Calculated properties

## zinc-blende ZnS, Pd on the Zn site, 1/16 substitution
r2SCAN+D3(BJ)-ATM results
substitution energy: 3.0 eV